Calculated properties

Within r2SCAN-L, SbInPAs (space group #160) (remark: doubtful: it includes the strain energy of another functional's geometry) is found to have a ΔH_f of 0.06 eV per atom.

GeSb2Te4 (space group I-4m2) was studied in PET-OMAD-S (machine-learned potential), where its V/N equals 30.6 Å^3/atom.

Within evGW@r2SCAN, C₃H₁₂TlN (space group #160) (at 3 GPa) is found to have a theoretical bandgap energy of 7.10 eV.

Al₃PtCu₄ (space group #10) was studied in r2SCAN, where its V/N equals 13.1 Å^3/atom.

Within rVV10, W3SiC (space group Cmcm) (remark: doubtful: it includes the strain energy of another functional's geometry) is found to have a ΔH_f of 0.10 eV per atom.

Within HSE06, Mn16SnGe (space group C2/m) (+3.6% uniaxial strain along [010]) is found to have a V/N of 11.1 Å^3/atom.

Within HSE06+BSE, Cs₃SO₄H (space group #215) (+2% uniaxial strain along [111]) is found to have a 589 nm refractive index with excitonic contributions included of 1.768.

wolframite-type indium orthovanadate was studied in r2SCAN, where its hole effective mass (harmonic mean over directions) equals 1.230 m₀.

AgHgInTe₃ (space group #8) was studied in HSE06 (remark: doubtful: it includes the strain energy of another functional's geometry), where its ΔH_f equals -0.36 eV per atom.

Within HSE06, hcp aluminium (-1.6% uniaxial strain along [0001]) is found to have a theoretical bandgap energy of 0.00 eV. As measured, unstrained Al (phase not stated) has a band gap of 0 eV (a metal, no gap).

Within PBEsol, KRb₅Cu₂Br₄ (space group #12) is found to have a V/N of 39.7 Å^3/atom.

C₆H₆S₆ (space group #14) (+2.4% uniaxial strain along [010]) was studied in HSE06+D3, where its theoretical bandgap energy equals 3.57 eV.